DFT results

When ordered Cd₀.₂₅Hg₀.₇₅S₀.₅Te₀.₅ in R3m is calculated with Stillinger-Weber (force field), the Hill shear modulus is 18.26 GPa, the Young's modulus (Voigt–Reuss–Hill average) is 48.97 GPa, the second-order elastic constant C11 is 75.44 GPa, the second-order elastic constant C12 is 39.09 GPa, the second-order elastic constant C13 is 37.32 GPa and the second-order elastic constant C33 is 83.98 GPa.

We ran PET-OMat-S (machine-learned potential) on the Hf-Pd-Au compound HfPdAu₂ in Pmmn and found that its Hill shear modulus is 44.22 GPa, its Young's modulus (Voigt–Reuss–Hill average) is 120.8 GPa, its VRH Poisson's ratio is 0.365, its aggregate compressional wave velocity VP is 3.606 km s⁻¹, its speed of sound (shear waves, polycrystal) is 1.661 km s⁻¹ and its Debye temperature from elastic constants is 214.2 K.

We ran MACE-MPA-0+D3(BJ) (machine-learned potential) on Ba₂GeO₂S₂ in P2₁/m and found that its Hill shear modulus is 19.39 GPa, its Young's modulus (Voigt–Reuss–Hill average) is 50.57 GPa, its VRH Poisson's ratio is 0.304, its aggregate compressional wave velocity VP is 3.838 km s⁻¹, its speed of sound (shear waves, polycrystal) is 2.036 km s⁻¹ and its Debye temperature from elastic constants is 240.0 K.

We ran EAM (force field) on the Co-Pt-Ni compound CoPt₂Ni₃ in Cm and found that its Hill shear modulus is 59.93 GPa, its Young's modulus (Voigt–Reuss–Hill average) is 163.5 GPa, its VRH Poisson's ratio is 0.364, its aggregate compressional wave velocity VP is 4.396 km s⁻¹, its speed of sound (shear waves, polycrystal) is 2.033 km s⁻¹ and its Debye temperature from elastic constants is 298.4 K.

We ran PBEsol on ScAgTe2 in P-3m1 and found that its Hill shear modulus is 23.04 GPa, its Young's modulus (Voigt–Reuss–Hill average) is 61.57 GPa, its second-order elastic constant C11 is 90.55 GPa, its second-order elastic constant C12 is 45.12 GPa, its second-order elastic constant C13 is 49.51 GPa and its second-order elastic constant C33 is 96.31 GPa.

We ran HSE06 on ordered Mg₂Si₀.₅Ge₀.₅O₄ in P3m1 and found that its Hill shear modulus is 65.57 GPa, its Young's modulus (Voigt–Reuss–Hill average) is 166.3 GPa, its Mg₂SiO₄–Mg₂GeO₄ mixing energy (P-3m1 endmembers as reference) is 0.996 meV per atom, its VRH Poisson's ratio is 0.268, its aggregate compressional wave velocity VP is 7.581 km s⁻¹ and its speed of sound (shear waves, polycrystal) is 4.266 km s⁻¹.

When Hf2Zr2SiC2 in Cmcm is calculated with PET-MAD-S 1.6 (machine-learned potential), the Hill shear modulus is 108.8 GPa, the Young's modulus (Voigt–Reuss–Hill average) is 265.2 GPa, the highest phonon frequency at q = 0 for the cell used in the calculation is 583.0 1/cm, the Zr₄SiC₂–Hf₄SiC₂ mixing energy (Cmcm endmembers as reference) is 24.82 meV per atom, the VRH Poisson's ratio is 0.219 and the aggregate compressional wave velocity VP is 5.818 km s⁻¹.

When the calcium iron nitride Ca₃FeN₃ in Cmcm is calculated with PET-OMat-S (machine-learned potential), the Hill shear modulus is 46.55 GPa, the Young's modulus (Voigt–Reuss–Hill average) is 117.6 GPa, the VRH Poisson's ratio is 0.263, the aggregate compressional wave velocity VP is 6.561 km s⁻¹, the speed of sound (shear waves, polycrystal) is 3.722 km s⁻¹ and the Debye temperature from elastic constants is 495.3 K.

When the Ta-Fe-Pt compound TaFePt₂ in I4/mmm is calculated with EAM (force field), the Hill shear modulus is 56.07 GPa, the Young's modulus (Voigt–Reuss–Hill average) is 155.4 GPa, the second-order elastic constant C11 is 269.9 GPa, the second-order elastic constant C12 is 228.1 GPa, the second-order elastic constant C13 is 203.6 GPa and the second-order elastic constant C33 is 248.6 GPa.

We ran rigid-ion Morse (force field) on Zn2SiO4 in I-42m and found that its Hill shear modulus is 28.70 GPa, its Young's modulus (Voigt–Reuss–Hill average) is 79.36 GPa, its second-order elastic constant C11 is 130.8 GPa, its second-order elastic constant C12 is 96.74 GPa, its second-order elastic constant C13 is 107.0 GPa and its second-order elastic constant C33 is 130.8 GPa.

We ran PET-OMAD-S (machine-learned potential) on ordered Hf₀.₃₇₅Zr₀.₅Ti₀.₁₂₅N in P3m1 and found that its Hill shear modulus is 145.6 GPa, its Young's modulus (Voigt–Reuss–Hill average) is 362.9 GPa, its second-order elastic constant C11 is 443.7 GPa, its second-order elastic constant C12 is 150.1 GPa, its second-order elastic constant C13 is 122.1 GPa and its second-order elastic constant C33 is 472.2 GPa.

When Sc₂GeO₅ in C2/c is calculated with MACE-MPA-0 (machine-learned potential), the Hill shear modulus is 61.18 GPa, the Young's modulus (Voigt–Reuss–Hill average) is 159.8 GPa, the VRH Poisson's ratio is 0.306, the aggregate compressional wave velocity VP is 7.528 km s⁻¹, the speed of sound (shear waves, polycrystal) is 3.980 km s⁻¹ and the Debye temperature from elastic constants is 562.8 K.

When the Ca-Hf-Ir compound CaHf₂Ir₂ in I4/mmm is calculated with PET-OMat-S (machine-learned potential), the Hill shear modulus is 34.14 GPa, the Young's modulus (Voigt–Reuss–Hill average) is 93.21 GPa, the second-order elastic constant C11 is 152.1 GPa, the second-order elastic constant C12 is 103.7 GPa, the second-order elastic constant C13 is 87.04 GPa and the second-order elastic constant C33 is 175.3 GPa.

We ran r2SCAN on the Hf-Co-Ni-In compound HfCoNiIn in F-43m (remark: doubtful) and found that its Hill shear modulus is 84.45 GPa, its Young's modulus (Voigt–Reuss–Hill average) is 214.2 GPa, its second-order elastic constant C11 is 231.5 GPa, its second-order elastic constant C12 is 114.9 GPa, its second-order elastic constant C44 is 108.3 GPa and its VRH Poisson's ratio is 0.268.

When Zr2SiGeO8 in I-4m2 is calculated with rigid-ion Morse (force field), the Hill shear modulus is 97.81 GPa, the Young's modulus (Voigt–Reuss–Hill average) is 258.9 GPa, the second-order elastic constant C11 is 477.9 GPa, the second-order elastic constant C12 is 136.8 GPa, the second-order elastic constant C13 is 135.3 GPa and the second-order elastic constant C33 is 429.2 GPa.

We ran PET-OMat-S (machine-learned potential) on the Fe-Zn-Al compound Fe₂ZnAl in P4/mmm and found that its Hill shear modulus is 49.43 GPa, its Young's modulus (Voigt–Reuss–Hill average) is 132.2 GPa, its second-order elastic constant C11 is 167.0 GPa, its second-order elastic constant C12 is 148.5 GPa, its second-order elastic constant C13 is 107.5 GPa and its second-order elastic constant C33 is 164.5 GPa.

When the scandium manganese germanide ScMnGe in P4/nmm is calculated with PET-OMat-S (machine-learned potential), the Hill shear modulus is 55.06 GPa, the Young's modulus (Voigt–Reuss–Hill average) is 140.0 GPa, the second-order elastic constant C11 is 147.5 GPa, the second-order elastic constant C12 is 97.64 GPa, the second-order elastic constant C13 is 62.64 GPa and the second-order elastic constant C33 is 179.3 GPa.

When ordered Mg₀.₂Cd₀.₈S₀.₆Te₀.₁Se₀.₃ in Pm is calculated with PET-OMAD-S (machine-learned potential), the Hill shear modulus is 15.01 GPa, the Young's modulus (Voigt–Reuss–Hill average) is 41.17 GPa, the highest phonon frequency at q = 0 for the cell used in the calculation is 315.9 1/cm, the MgCd₄S₃Se₂–MgCd₄S₃Te₂ mixing energy (R3m endmembers as reference) is 4.916 meV per atom, the VRH Poisson's ratio is 0.371 and the aggregate compressional wave velocity VP is 3.924 km s⁻¹.

When NbRuCu in I4mm is calculated with SevenNet-l3i5 (machine-learned potential), the Hill shear modulus is 60.28 GPa, the Young's modulus (Voigt–Reuss–Hill average) is 164.5 GPa, the second-order elastic constant C11 is 248.2 GPa, the second-order elastic constant C12 is 199.9 GPa, the second-order elastic constant C13 is 163.8 GPa and the second-order elastic constant C33 is 271.5 GPa.

When the Hf-Ru-Pd-Bi compound Hf₂RuPdBi₂ in I-42d is calculated with PBEsol, the Hill shear modulus is 50.10 GPa, the Young's modulus (Voigt–Reuss–Hill average) is 133.4 GPa, the second-order elastic constant C11 is 198.7 GPa, the second-order elastic constant C12 is 97.33 GPa, the second-order elastic constant C13 is 97.81 GPa and the second-order elastic constant C33 is 203.3 GPa.

When Co4Cu3PtNi6 in P1 is calculated with MACE-MPA-0 (machine-learned potential), the Hill shear modulus is 86.43 GPa, the Young's modulus (Voigt–Reuss–Hill average) is 224.4 GPa, the highest phonon frequency at q = 0 for the cell used in the calculation is 257.2 1/cm, the Co₂Pt₂Ni₃–Co₂Cu₂Ni₃ mixing energy (C2/m endmembers as reference) is -1.397 meV per atom, the VRH Poisson's ratio is 0.298 and the aggregate compressional wave velocity VP is 5.495 km s⁻¹.

We ran PET-OMat-S (machine-learned potential) on the calcium copper silicide CaCu₂Si in R-3m and found that its Hill shear modulus is 40.78 GPa, its Young's modulus (Voigt–Reuss–Hill average) is 102.7 GPa, its second-order elastic constant C11 is 185.0 GPa, its second-order elastic constant C12 is 44.43 GPa, its second-order elastic constant C13 is 22.07 GPa and its second-order elastic constant C33 is 115.6 GPa.

We ran MACE-MPA-0 (machine-learned potential) on LiZrCu2Au2 in Imm2 and found that its Hill shear modulus is 35.45 GPa, its Young's modulus (Voigt–Reuss–Hill average) is 96.21 GPa, its highest phonon frequency at q = 0 for the cell used in the calculation is 307.4 1/cm, its VRH Poisson's ratio is 0.357, its aggregate compressional wave velocity VP is 3.923 km s⁻¹ and its speed of sound (shear waves, polycrystal) is 1.851 km s⁻¹.

When ordered Mg₀.₂₅Zn₀.₂₅Hg₀.₅Se₀.₂₅Te₀.₇₅ in Pmm2 is calculated with MACE-MPA-0 (machine-learned potential), the Hill shear modulus is 14.95 GPa, the Young's modulus (Voigt–Reuss–Hill average) is 39.55 GPa, the highest phonon frequency at q = 0 for the cell used in the calculation is 245.7 1/cm, the MgZn₃SeTe₃–MgHg₃SeTe₃ mixing energy (Pmm2 endmembers as reference) is 8.227 meV per atom, the VRH Poisson's ratio is 0.323 and the aggregate compressional wave velocity VP is 3.084 km s⁻¹.

We ran MACE-MPA-0 (machine-learned potential) on the Rh-Pt-Cu compound RhPt₄Cu₇ in P-3m1 and found that its Hill shear modulus is 69.95 GPa, its Young's modulus (Voigt–Reuss–Hill average) is 186.7 GPa, its second-order elastic constant C11 is 317.7 GPa, its second-order elastic constant C12 is 147.1 GPa, its second-order elastic constant C13 is 118.9 GPa and its second-order elastic constant C33 is 289.0 GPa.

We ran PBEsol on RbAg3Br6 in P1 and found that its Hill shear modulus is 5.10 GPa, its Young's modulus (Voigt–Reuss–Hill average) is 13.69 GPa and its VRH Poisson's ratio is 0.342.

When PdPt5B4 in C2 is calculated with PET-OMAD-S (machine-learned potential), the Hill shear modulus is 81.22 GPa, the Young's modulus (Voigt–Reuss–Hill average) is 219.6 GPa, the highest phonon frequency at q = 0 for the cell used in the calculation is 595.6 1/cm, the Pt₃B₂–Pd₃B₂ mixing energy (R-3c endmembers as reference) is -7.286 meV per atom, the VRH Poisson's ratio is 0.352 and the aggregate compressional wave velocity VP is 4.787 km s⁻¹.

When ordered Ba₁.₅Sr₀.₅CuSi₂O₇ in Cm is calculated with MACE-MPA-0 (machine-learned potential), the Hill shear modulus is 37.24 GPa, the Young's modulus (Voigt–Reuss–Hill average) is 96.76 GPa, the highest phonon frequency at q = 0 for the cell used in the calculation is 931.3 1/cm, the Ba₂CuSi₂O₇–Sr₂CuSi₂O₇ mixing energy (P-421m endmembers as reference) is -0.857 meV per atom, the VRH Poisson's ratio is 0.299 and the aggregate compressional wave velocity VP is 5.491 km s⁻¹.

We ran SevenNet-l3i5 (machine-learned potential) on the yttrium gallium fluoride YGaF₆ in Fm-3m and found that its Hill shear modulus is 37.76 GPa, its Young's modulus (Voigt–Reuss–Hill average) is 99.48 GPa, its second-order elastic constant C11 is 223.6 GPa, its second-order elastic constant C12 is 24.19 GPa, its second-order elastic constant C44 is 17.01 GPa and its VRH Poisson's ratio is 0.317.

When RbLi2SbBr6 in R-3 is calculated with MACE-MPA-0 (machine-learned potential), the Hill shear modulus is 7.05 GPa, the Young's modulus (Voigt–Reuss–Hill average) is 18.24 GPa, the second-order elastic constant C11 is 25.97 GPa, the second-order elastic constant C12 is 9.04 GPa, the second-order elastic constant C13 is 8.27 GPa and the second-order elastic constant C33 is 29.09 GPa.

We ran MACE-MPA-0 (machine-learned potential) on CuSbTe in Pnma and found that its Hill shear modulus is 13.78 GPa, its Young's modulus (Voigt–Reuss–Hill average) is 37.38 GPa, its VRH Poisson's ratio is 0.357, its aggregate compressional wave velocity VP is 3.250 km s⁻¹, its speed of sound (shear waves, polycrystal) is 1.534 km s⁻¹ and its Debye temperature from elastic constants is 166.2 K.

We ran PET-MAD-S 1.6 (machine-learned potential) on Rb2Be8AsP5 in P2/m and found that its Hill shear modulus is 52.17 GPa, its Young's modulus (Voigt–Reuss–Hill average) is 123.7 GPa, its highest phonon frequency at q = 0 for the cell used in the calculation is 664.5 1/cm, its RbBe₄P₃–RbBe₄As₃ mixing energy (R-3m endmembers as reference) is 4.595 meV per atom, its VRH Poisson's ratio is 0.186 and its aggregate compressional wave velocity VP is 6.738 km s⁻¹.